{"compound": "LiEu2Fe2N3", "space_group": "C2/c", "method": "HSE06", "calculated minimum direct band gap [eV]": 0.69}
{"compound": "cubic Al2Ba3O5Cl2", "space_group": "I213", "method": "r2SCAN shifted to the HSE06 gap", "n(0)": 1.74, "electronic contribution to the dielectric constant": 3.04, "real refractive index (589 nm)": 1.77, "V-number": 50, "direct optical absorption onset E_onset at 1 μm⁻¹ [eV]": 6.28, "calculated onset–gap separation (E_onset − E_gap) [eV]": 0.41}
{"compound": "monoclinic ScBi2K3Te6", "space_group": "C2/m", "method": "r2SCAN+rVV10 shifted to the HSE06 gap", "n(0)": 3.09, "electronic contribution to the dielectric constant": 9.56, "real refractive index (589 nm)": 4.08, "birefringence Δn at long wavelengths": 0.466, "double refraction for 589 nm light": 1.345, "direct optical absorption onset E_onset at 1 μm⁻¹ [eV]": 2.31}
{"compound": "tetragonal AlIr5Sc2B2", "space_group": "P4/mbm", "method": "r2SCAN", "DOS at the Fermi level [per eV per atom]": 0.090}